Simulation summary

With HSE06 hybrid DFT, we obtain for KB3SeO7 (P21/c) an atomic volume of 15.6 Å^3/atom.